Simulation summary

According to PBE0@PBE, a sheet of MoSe2 has an electron affinity of 3.04 eV.